First-principles data

At the PBEsol on r²SCAN geometries level, the model's 9 Mo atoms bonded to nine Mo and one O in the electrode in a stack of monoclinic HfO2(010) between Mo(110) electrodes (remark: atoms' shifts narrowly missed their lab check; one small model of the interface) shows an average initial-state Mo 3d chemical shift from the mean binding energy in the electrode interior of -0.04 eV, a lowest Mo 3d binding energy shift without final-state screening, with zero at the mean line in the electrode interior of -0.18 eV and a maximum initial-state contribution to the Mo 3d binding-energy shift, measured from the mean line inside the electrode of 0.19 eV.